{"formula": "bare Ir(111)", "case": "C atom (in C3H9Si; bonded to 3 H and Si; one of 3 alike) of reacted SiMe3Cl (split into C3H9Si (on Ir) and Cl (on Ir)), coverage 0.98 per nm²", "xc": "r²SCAN ΔSCF on r²SCAN+rVV10 geometries", "remark": "its lab check passed, but had no case like this; other products may be lower", "EB(C 1s) (EF = 0, calibrated to one experimental line) [eV]": 282.88}
{"formula": "α-cristobalite SiO2(101) with 4.9 Q³ silanols/nm²", "case": "C atom (in C13H17Hf; bonded to 3 H and Hf) of the adsorbed product of the step O-H* + Hf(MeCp)2Me(OMe) → O-Hf(MeCp)2Me* + MeOH, coverage 0.61 per nm²", "xc": "PBEsol ΔSCF on r²SCAN+rVV10 geometries", "remark": "its lab check passed, but had no case like this; the product may have lower forms", "BE(C 1s) relative to E_vac of the surface prior to adsorption (single-line experimental calibration) [eV]": 288.87}
{"formula": "Ru(0001) with a quarter monolayer of atomic oxygen adsorbed at hcp hollows in a (2×2) arrangement", "case": "C atom (in C6H5S; bonded to 2 C and S, and to Ru of the surface) of reacted PhSH (split into C6H5S (on O and Ru) and H (on Ru)), coverage 0.99 per nm²", "xc": "RPBE ΔSCF on r²SCAN+rVV10 geometries", "remark": "its lab check passed, but had no case like this; other products may be lower", "EB(C 1s) (EF = 0, calibrated to one experimental line) [eV]": 284.24}
{"formula": "bare RuAl (110) substrate", "case": "C atom (bonded to O and Co, and to 2 Ru and Al of the surface; one of 2 alike) of intact adsorbed Co(CO)3(NO), coverage 1.00 per nm²", "xc": "PBEsol ΔSCF on r²SCAN+rVV10 geometries", "remark": "its lab check passed, but had no case like this; at best metastable, as a reacted form is lower", "EB(C 1s) (EF = 0, calibrated to one experimental line) [eV]": 285.53}
{"formula": "gaseous (cyclopentadienyl)tris(dimethylamido)zirconium (ZrCp(NMe2)3)", "case": "C atom (bonded to 3 H and N; one of 6 alike), isolated molecule", "xc": "HSE06 ΔSCF on r²SCAN+rVV10 geometries", "remark": "its lab check passed, but lacked some of these elements", "EB(C 1s) (E_vac = 0, calibrated to one experimental line) [eV]": 290.79, "C 1s chemical shift referenced to the carbon atom bonded to 4 H in the free CH4 molecule [eV]": -0.05}
{"formula": "gaseous (N,N'-diisopropylacetamidinato)copper dimer ([Cu(iPr-amd)]2)", "case": "C atom (bonded to 3 H and C; C-C 1.53 Å; one of 8 alike), isolated molecule", "xc": "HSE06 ΔSCF on r²SCAN+rVV10 geometries", "remark": "its lab check passed, but lacked some of these elements", "EB(C 1s) (E_vac = 0, calibrated to one experimental line) [eV]": 289.92, "C 1s chemical shift referenced to the carbon atom bonded to 4 H in the free CH4 molecule [eV]": -0.92}
{"formula": "gaseous tetramethylethylenediamine (tmeda)", "case": "C atom (bonded to 3 H and N; one of 4 alike), isolated molecule", "xc": "r²SCAN ΔSCF on r²SCAN+rVV10 geometries", "EB(C 1s) (E_vac = 0, calibrated to one experimental line) [eV]": 291.16, "C 1s chemical shift referenced to the carbon atom bonded to 4 H in the free CH4 molecule [eV]": 0.32, "C 1s CLS in the initial-state approximation, relative to C bonded to 4 H in an isolated CH4 molecule [eV]": 0.95, "final-state contribution to the C 1s core-level shift relative to C bonded to 4 H in gas-phase CH4 [eV]": -0.63}
{"formula": "(2×1)-reconstructed Si(100) surface with one Si–OH and one Si–H per dimer, all Si–OH on the same side of the row", "case": "C atom (bonded to 3 H and N; one of 10 alike) of intact adsorbed Ta(NMe2)5, coverage 0.85 per nm²", "xc": "HSE06 ΔSCF on r²SCAN+rVV10 geometries", "remark": "its lab check passed, but had no case like this", "BE(C 1s) relative to E_vac of the surface prior to adsorption (single-line experimental calibration) [eV]": 289.77}
{"formula": "surface-hydroxylated bixbyite-structured Y2O3(111) bearing 3.1 bridge-bonded OH per nm²", "case": "C atom (in C6H6N; bonded to H and 2 C; C-C 1.38 to 1.40 Å; one of 2 alike) of the adsorbed product of the step OH* + aniline → NHPh* + H2O, coverage 0.52 per nm²", "xc": "HSE06 ΔSCF on r²SCAN+rVV10 geometries", "remark": "its lab check passed, but had no case like this; the product may have lower forms", "BE(C 1s) relative to E_vac of the surface prior to adsorption (single-line experimental calibration) [eV]": 289.06}
{"formula": "bare Co(0001) slab", "case": "C atom (in CH3S; bonded to 3 H and S) of reacted MeSH (split into CH3S (on Co) and H (on Co)), coverage 1.19 per nm²", "xc": "RPBE ΔSCF on r²SCAN+rVV10 geometries", "remark": "its lab check passed, but had no case like this; other products may be lower", "EB(C 1s) (EF = 0, calibrated to one experimental line) [eV]": 284.79}
{"formula": "bare Mo(110) slab", "case": "C atom (in C2H5; bonded to 2 H and C, and to 3 Mo of the surface) of reacted AlEt3 (split into C4H10Al (on Mo) and C2H5 (on Mo)), coverage 0.89 per nm²", "xc": "r²SCAN ΔSCF on r²SCAN+rVV10 geometries", "remark": "its lab check passed, but had no case like this; other products may be lower", "EB(C 1s) (EF = 0, calibrated to one experimental line) [eV]": 284.72}
{"formula": "clean (100) surface of germanium with p(2×2) ordering of buckled dimers", "case": "C atom (bonded to 3 H and Si; one of 3 alike) of intact adsorbed SiMe3(NMe2), coverage 0.78 per nm²", "xc": "PBEsol ΔSCF on r²SCAN+rVV10 geometries", "remark": "its lab check passed, but had no case like this", "BE(C 1s) relative to E_vac of the surface prior to adsorption (single-line experimental calibration) [eV]": 289.47}
{"formula": "bare GaN (10-10) substrate", "case": "C atom (in CH3; bonded to 3 H, and to Ga of the surface) of reacted SiMe3(NMe2) (split into C4H12NSi (on Ga and N) and CH3 (on Ga)), coverage 1.01 per nm²", "xc": "HSE06 ΔSCF on r²SCAN+rVV10 geometries", "remark": "its lab check passed, but had no case like this; other products may be lower", "BE(C 1s) relative to E_vac of the surface prior to adsorption (single-line experimental calibration) [eV]": 288.57}
{"formula": "bare NiSi(010), in the setting Pnma, whose b is the shortest axis", "case": "C atom (bonded to 3 H and C; one of 2 alike) of intact adsorbed HNEt2, coverage 0.89 per nm²", "xc": "r²SCAN ΔSCF on r²SCAN+rVV10 geometries", "remark": "its lab check passed, but had no case like this; the thin slab distorts; the surface is metastable, as it has a lower form; the hole is probably overscreened in this small cell", "EB(C 1s) (EF = 0, calibrated to one experimental line) [eV]": 285.45}
{"formula": "hydroxylated (-111) surface of monoclinic ZrO2 with 4.5 bridging OH groups per nm²", "case": "C atom (bonded to H and 2 O, and to O of the surface) of intact adsorbed HCOOH, coverage 0.75 per nm²", "xc": "r²SCAN ΔSCF on r²SCAN+rVV10 geometries", "remark": "its lab check passed, but had no case like this; at best metastable, as a reacted form is lower; a bond of the surface opens", "BE(C 1s) relative to E_vac of the surface prior to adsorption (single-line experimental calibration) [eV]": 293.68}
{"formula": "bare NiAl(110)", "case": "C atom (bonded to 2 Ni and 3 Al of the surface) of reacted CF (split into C (on Al and Ni) and F (on Al)), coverage 1.08 per nm²", "xc": "RPBE ΔSCF on r²SCAN+rVV10 geometries", "remark": "its lab check passed, but had no case like this; other products may be lower", "EB(C 1s) (EF = 0, calibrated to one experimental line) [eV]": 282.58}
{"formula": "bare amorphous InGaZnO4 substrate", "case": "C atom (bonded to 3 H and C) of intact adsorbed EtOH, coverage 0.86 per nm²", "xc": "PBEsol ΔSCF on r²SCAN+rVV10 geometries", "remark": "its lab check passed, but had no case like this; one small patch, and a learned potential made the glass", "BE(C 1s) relative to E_vac of the surface prior to adsorption (single-line experimental calibration) [eV]": 290.74}
{"formula": "β-Si3N4(0001) surface with 6.0 NH2 and 6.0 NH groups per nm²", "case": "C atom (in C2H11AlHfN3; bonded to 3 H and Al; C-Al 1.97 Å) of the adsorbed product of the step Hf-N-H* + AlMe3 → Hf-N-AlMe2* + CH4 (earlier: HfCl4 binds at N-H and loses Cl as HCl, then NH3 replaces the grafted group's Cl with NH2, releasing HCl (three times)), coverage 0.67 per nm²", "xc": "PBEsol ΔSCF on r²SCAN+rVV10 geometries", "remark": "its lab check passed, but had no case like this; the product may have lower forms", "BE(C 1s) relative to E_vac of the surface prior to adsorption (single-line experimental calibration) [eV]": 286.94}
{"formula": "hydroxylated monoclinic HfO2(-111) surface (2.3 terminal OH/nm², 2.3 bridging OH/nm²)", "case": "C atom (bonded to H, N and 2 C; one of 2 alike) of intact adsorbed SiH3(NiPr2), coverage 0.76 per nm²", "xc": "HSE06 ΔSCF on r²SCAN+rVV10 geometries", "remark": "its lab check passed, but had no case like this", "BE(C 1s) relative to E_vac of the surface prior to adsorption (single-line experimental calibration) [eV]": 290.62}
{"formula": "bare Cu(111)", "case": "C atom (in C2H5S; bonded to 2 H, C and S) of the adsorbed product of the step EtSH → SEt* + H* (EtSH dissociates at a bond to H), coverage 1.14 per nm²", "xc": "RPBE ΔSCF on r²SCAN+rVV10 geometries", "remark": "its lab check passed, but had no case like this; the product may have lower forms", "EB(C 1s) (EF = 0, calibrated to one experimental line) [eV]": 284.59}
{"formula": "gaseous (tert-butylimido)tris(diethylamido)tantalum (Ta(NtBu)(NEt2)3)", "case": "C atom (bonded to 3 H and C; C-C 1.52 Å; one of 6 alike), isolated molecule", "xc": "r²SCAN ΔSCF on r²SCAN+rVV10 geometries", "remark": "its lab check passed, but lacked some of these elements", "EB(C 1s) (E_vac = 0, calibrated to one experimental line) [eV]": 290.00, "C 1s chemical shift referenced to the carbon atom bonded to 4 H in the free CH4 molecule [eV]": -0.84, "C 1s CLS in the initial-state approximation, relative to C bonded to 4 H in an isolated CH4 molecule [eV]": 0.11, "final-state contribution to the C 1s core-level shift relative to C bonded to 4 H in gas-phase CH4 [eV]": -0.95}
{"formula": "bare C54-TiSi2(001)", "case": "C atom (bonded to 2 H, O and C) of intact adsorbed EtOH, coverage 0.64 per nm²", "xc": "RPBE ΔSCF on r²SCAN+rVV10 geometries", "remark": "its lab check passed, but had no case like this; the thin slab distorts; the surface is metastable, as it has a lower form", "EB(C 1s) (EF = 0, calibrated to one experimental line) [eV]": 287.37}
{"formula": "bare cubic TaN(100), distorted", "case": "C atom (bonded to 3 F and C; one of 2 alike) of intact adsorbed hexafluoroacetylacetone (enol), coverage 0.65 per nm²", "xc": "PBEsol ΔSCF on r²SCAN+rVV10 geometries", "remark": "its lab check passed, but had no case like this; the thin slab distorts; the surface is metastable, as it has a lower form; the slab is probably too thin, so it may be 0.4 eV off", "EB(C 1s) (EF = 0, calibrated to one experimental line) [eV]": 291.99}
{"formula": "bare TiN (100) substrate", "case": "C atom (bonded to H and 2 C, and to Ti of the surface; C-C 1.48 Å, C-surface Ti 2.26 Å) of intact adsorbed pyridine, coverage 0.86 per nm²", "xc": "RPBE ΔSCF on r²SCAN+rVV10 geometries", "remark": "its lab check passed, but had no case like this", "EB(C 1s) (EF = 0, calibrated to one experimental line) [eV]": 283.85}
{"formula": "TiN(001)/amorphous HfO2/TiN(001) with an excess of 5.2 O atoms nm⁻²", "case": "added C atom (bonded to 1 N at 1.32 Å and 3 Ti at 1.99 to 2.34 Å; in the electrode's outer plane) at interstitial C (in the electrode's outer plane) in a stack", "xc": "PBEsol ΔSCF on r²SCAN geometries", "remark": "atoms' shifts narrowly missed their lab check; one small model of the interface; the stack has a lower, rebuilt form; includes a wider rearrangement of the stack; atoms move off their sites; the oxide's binding energies are probably too high", "EB(C 1s) relative to EF, calibrated to one measured peak [eV]": 283.49}
{"formula": "bare W(110) slab", "case": "C atom (in C3H7Si; bonded to 2 H and 2 C) of reacted Si(nPr)Cl3 (split into C3H7Si (on W) and 3 × Cl (on W)), coverage 0.88 per nm²", "xc": "r²SCAN ΔSCF on r²SCAN+rVV10 geometries", "remark": "its lab check passed, but had no case like this; other products may be lower; a charge-transfer final state, so the main line may lie higher", "EB(C 1s) (EF = 0, calibrated to one experimental line) [eV]": 284.81}
{"formula": "gaseous tris(dimethylamido)(isopropyl)tin (Sn(iPr)(NMe2)3)", "case": "C atom (bonded to 3 H and N; one of 6 alike), isolated molecule", "xc": "PBEsol ΔSCF on r²SCAN+rVV10 geometries", "EB(C 1s) (E_vac = 0, calibrated to one experimental line) [eV]": 290.77, "C 1s chemical shift referenced to the carbon atom bonded to 4 H in the free CH4 molecule [eV]": -0.07}
{"formula": "gaseous pentacarbonyliron (Fe(CO)5)", "case": "C atom (bonded to O and Fe; the higher in binding energy of 2 such; one of 2 alike), isolated molecule", "xc": "RPBE ΔSCF on r²SCAN+rVV10 geometries", "EB(C 1s) (E_vac = 0, calibrated to one experimental line) [eV]": 293.90, "C 1s chemical shift referenced to the carbon atom bonded to 4 H in the free CH4 molecule [eV]": 3.06}
{"formula": "gaseous tetraisopropoxohafnium (Hf(OiPr)4)", "case": "C atom (bonded to 3 H and C; one of 8 alike), isolated molecule", "xc": "PBEsol ΔSCF on r²SCAN+rVV10 geometries", "remark": "its lab check passed, but lacked some of these elements", "EB(C 1s) (E_vac = 0, calibrated to one experimental line) [eV]": 290.19, "C 1s chemical shift referenced to the carbon atom bonded to 4 H in the free CH4 molecule [eV]": -0.65}